Formula & Symmetry & System & Method & Remark & Result \\
\hline
gas-phase reaction Rh(iPr-amd)(chd) + H2 → RhH(chd) + HiPr-amd & - & chd: 1,3-cyclohexadiene, iPr-amd: N,N'-diisopropylacetamidinato & ωB97M(2)//PBE0-D3(BJ) & not checked against measurements & enthalpy change of the reaction at 298 K 170.9 kJ mol⁻¹ \\
3C-SiC & F-43m & Br on C's site, charge +3, no free-carrier scattering & r2SCAN + T-matrix and Boltzmann transport & this method missed its lab check on dopants that give free carriers; the defect's scattering is probably a little low; may not be converged in the phonon mesh & lattice heat conductivity for 1 × 10¹⁷ defects per cubic centimetre at room temperature 502 W/(m·K); phonon heat conductivity for 1 × 10¹⁸ defects per cubic centimetre at room temperature 477 W/(m·K); lattice thermal conductivity at room temperature for a defect concentration of 1 × 10¹⁹ cm⁻³ 378 W/(m·K); lattice thermal conductivity κ$_{L}$ (300 K, 1e20 defects/cm³) 204 W/(m·K) \\
gaseous 1-C4F8 & - & name: octafluoro-1-butene & ωB97X-D3(BJ) & - & shortest bond distance r(C–F) 1.308 angstrom; longest C–F bond length 1.350 angstrom; smallest carbon-carbon bond distance 1.326 angstrom; length of the longest carbon–carbon bond 1.553 angstrom \\
reaction [Co(H$_{2}$O)$_{6}$]³⁺ + H$_{3}$SiO$_{4}$⁻ ⇌ [Co(H$_{3}$SiO$_{4}$)(H$_{2}$O)$_{5}$]²⁺ + H$_{2}$O in aqueous solution & - & ligand, in any protonation state: silicate & PBE0-D3(BJ)/SMD//B3LYP-D4 with no outer waters & the same calculation in ωB97M-V/SMD missed its lab check; the method's mean absolute error on like measurements is 8.8 log units & log K for binding at 25 °C 21.7 \\
gas-phase dissociation ZrCp(NMe2)3 → Zr(NMe2)3 + Cp & - & - & r2SCAN-D4//ωB97X-D3(BJ) & not checked against measurements & BDE at 0 K 3.87 eV \\
a-InGaZnO$_{4}$ & - & O vacancy (charge +1; the missing O was bonded to 1 In, 1 Ga and 1 Zn; nearest metals In at 1.9 Å, Zn at 2.1 Å, Ga at 2.3 Å, In at 3.0 Å and In at 3.4 Å) & LAK on r2SCAN geometries & not checked against measurements; a learned potential made the glass; it may ionize in a larger cell; this form is never the stable one in HSE06 & RMS field spread σ$_{B}$ of the whole In, Ga and H EPR hyperfine pattern about its center of gravity 351.1 mT; rms width of the whole ESR spectrum from In, Ga and H hyperfine coupling with the dominant nucleus omitted 19.5 mT; participation ratio P of the spin distribution (~170-atom cell, whole cell = 1) 0.055 \\
ZrO2 & Pca21 & interstitial Si & HSE06 hybrid DFT & a lower state may be missing; a charge may not be stable; the host's gap may be too narrow; this method missed its lab check & trap level E$_{t}$ − E$_{v}$ (+1/+2) 4.29 eV; trap depth E$_{c}$ − E$_{t}$ (+1/+2) 1.24 eV; trap level E$_{t}$ − E$_{v}$ (0/+1) 4.35 eV; trap depth E$_{c}$ − E$_{t}$ (0/+1) 1.18 eV \\
gas-phase reaction Al(OEt)3 → Al(OH)(OEt)2 + C2H4 & - & - & transition-state theory on ωB97M-V//PBE0-D3(BJ) & not checked against measurements & base-10 logarithm of the high-pressure limiting rate constant (in s⁻¹) at 200 °C -15.5; base-10 logarithm of the high-pressure limiting rate constant (in s⁻¹) at 300 °C -10.3; base-10 logarithm of the high-pressure limiting rate constant (in s⁻¹) at 400 °C -6.6 \\
orthorhombic Sn$_{4}$La$_{3}$ & Cmcm, orthorhombic & r2SCAN structure, axes a < b < c & r2SCAN + Boltzmann transport with a constant mean free path & this method missed its lab check & apparent carrier density 1/(e·abs(⟨R$_{H}$⟩)) at 295 K 0.630 ×10²² cm⁻³; 295 K Hall mobility per nm of MFP 2.57 cm² V⁻¹ s⁻¹ \\
otherwise pristine 2×1-reconstructed silicon (001) surface & - & band of the rock of SiH2 bonded to Ge and Si (mixed with the motion of the slab's own bonds; one mode per cell) at the reacting site before the step SiH2* → SiH* + H* (bridging neighbouring atoms of two dimers in one row (Si and Ge)), 2.4 nm² cell & DFT (PBEsol) & - & ω$_{harm}$ 384 1/cm \\
gas-phase dissociative electron attachment e⁻ + ZnH(NHtBu) → ZnH⁻ + NHtBu & - & - & PBE0-D3(BJ)//ωB97X-D3(BJ) & not checked against measurements & thermodynamic threshold energy at 0 K 2.43 eV \\
O-precovered Ru(0001) (0.25 ML, hcp sites, 2×2) & - & N atom (bonded to H, C and N) of intact adsorbed benzotriazole, coverage 0.99 per nm² & r2SCAN+rVV10 & - & N–H bond length 1.01 angstrom; N–C bond length 1.36 angstrom; N–N bond length 1.37 angstrom; vertical distance above the highest heavy atom of the adsorbate-free surface 1.9 angstrom \\
monoclinic HfO$_{2}$ & - & F–vacancy complex (F$_{O}$–V$_{O}$), charge -2, spin 1/2, on the O site with 4 Hf at a mean 2.20 Å and the O site with 3 Hf at a mean 2.08 Å, about C1 symmetry, nucleus: O with 4 Hf at 2.08 to 2.26 Å, 2.13 Å from the atom with the most spin & DD-PBE0 on HSE06 geometries & - & ¹⁷O hyperfine coupling (A$_{xx}$ + A$_{yy}$ + A$_{zz}$)/3 -6.15 MHz; ¹⁷O anisotropic hfi parameter (A∥ − a)/2 -5.48 MHz; oxygen-17 quadrupole coupling constant (QCC) -0.97 MHz; Voronoi atomic spin population ρ 0.074 electrons \\
In–N bond scission in In(OH)$_{2}$(H$_{2}$O)-NHIn(OH)$_{2}$(H$_{2}$O), a molecular model of InN, via acidic hydrolysis with H$_{3}$O⁺ in water & - & 3 further explicit waters, etchant at 1 mol/L, hydrolysis & LC-ωPBE-D3(BJ)/SMD//B3LYP-D4 & this method missed its lab check; the change with temperature is unreliable; the metal has fewer neighbors than in many solids, so may react far more easily than its film; the metal may hold too few waters; ωB97M-V's barriers on metals are below measured ones; forms with a further bridge, which can be much lower, were left out & decadic logarithm of the Eyring–Polanyi rate per bond in s⁻¹ at 80 °C with etchant at 1 mol dm⁻³ 1.1; decadic logarithm of the Eyring–Polanyi rate per bond in s⁻¹ at 160 °C with etchant at 1 mol dm⁻³ 3.2 \\
reaction Ir(cod)(Cp)* → Ir(cod)* + (Cp)* on Ir(111) & - & cod: 1,5-cyclooctadiene & r2SCAN+rVV10//rev-vdW-DF2 & the same calculation in rev-vdW-DF2 missed its lab check; the saddle is mainly another motion than the bond's breaking & activation barrier relative to the adsorbed reactant 1.08 eV; TS energy vs. gas-phase reactant -0.48 eV \\
SiO$_{2}$ film on the Si(001) substrate in model 2 & - & O atom (bonded to 2 Si at 1.62 to 1.64 Å with an angle of 130°; 2.6 Å from the defect's centre; 0.2 Å into the Si from the interface) at interstitial H (charge 0; spin moment 1 μB; 1.9 Å into the Si from the interface) in a stack & HSE06 ΔSCF & atoms' shifts narrowly missed their lab check; one small model of the interface; the mean of any spin-split line & ΔBE (O 1s, same atom, with defect minus without) -0.11 eV \\
cleavage of the Si–Sn bond by aqueous F⁻ in the SiF$_{3}$-SnH$_{3}$ cluster model of SiGeSn & - & 3 further explicit waters, etchant at 1 mol/L, associative path & LC-ωPBE-D3(BJ)/SMD//B3LYP-D4 & this method missed its lab check; no saddle was found, so a constrained structure stands in for it & Gibbs free energy of the first transition state (Si-F bond formation) relative to the separated reactants at 25 °C 31.5 kJ mol⁻¹ \\
aqueous binding of C$_{2}$O$_{4}$²⁻ to [Hg(H$_{2}$O)$_{6}$]²⁺ yielding [Hg(C$_{2}$O$_{4}$)(H$_{2}$O)$_{3}$] + 3 H$_{2}$O & - & ligand, in any protonation state: oxalate & ωB97M-V/SMD//B3LYP-D4 with 12 explicit outer waters & this method missed its lab check; the method's mean absolute error on like measurements is 1.8 log units & log K for binding at 25 °C 6.6; standard-state reaction Gibbs free energy (25 °C) -37.8 kJ mol⁻¹ \\
β-Si$_{3}$N$_{4}$ & - & substitutional Ga on the Si site & G0W0 from r2SCAN + r2SCAN relaxation energies & may be too deep; the host's gap may be too narrow; not converged with the cell's size; not checked against measurements & trap level E$_{t}$ − E$_{v}$ (-1/0) 0.72 eV \\
clean W(110) & - & O atom (in CO; bonded to C, and to 2 W of the surface) of the adsorbed product of the step Mo(CO)6 → Mo(CO)5* + CO*, coverage 0.88 per nm² & PBEsol ΔSCF on r2SCAN+rVV10 geometries & its lab check passed, but had no case like this; the product may have lower forms & binding energy E$_{b}$ of the oxygen 1s level with respect to the Fermi energy after calibration to one experimental line 532.00 eV \\
InP (space group F-43m) doped with 7.3×10²⁰ cm⁻³ C occupying 3.7% of the P sublattice & - & periodic array of neutral dopants, at the undoped r2SCAN+rVV10 lattice & r2SCAN meta-GGA & the same calculation in HSE06 missed its lab check & change in conductivity effective mass on including SOC (pristine host, rigid-band model, same hole density) 7 % \\
gas-phase reaction e + W(CO)$_{5}$(N$_{2}$) → N$_{2}$⁺ + W(CO)$_{5}$ + 2e & - & - & B2GP-PLYP-D3(BJ)//ωB97X-D3(BJ) & not checked against measurements & thermodynamic threshold energy at 0 K 16.69 eV \\
amorphous TiO$_{2}$ with an OH density of 4.1 per nm², holding the product of O-H* + MoO$_{2}$Cl$_{2}$ → O-MoO$_{2}$Cl* + HCl & - & reaction MoO2Cl* + H2 → MoHO2* + HCl, 1.46 nm² cell, gas at 10 Pa & transition-state theory on optB88-vdW//r2SCAN+rVV10 & not checked against measurements; one patch of a glass that a learned potential made; the precursor's own reaction is doubtful & log10(net TOF / s⁻¹) at 150 °C, without competing reactions -12.9; log10(net TOF / s⁻¹) at 250 °C, without competing reactions -10.0; log10(net TOF / s⁻¹) at 350 °C, without competing reactions -8.0; log10(net TOF / s⁻¹) at 450 °C, without competing reactions -6.6 \\
a 3-atom Ir cluster on α-cristobalite SiO2(101) with 4.9 Si-H per nm² & - & lowest form found, including any reaction with the surface & DFT (PBEsol) & the same calculation in r2SCAN+rVV10 missed its lab check; may include a change of the surface itself; it reacts with the surface, and a lower structure may well be missing & E$_{b}$/n relative to isolated adatoms (positive = attractive) 1.76 eV \\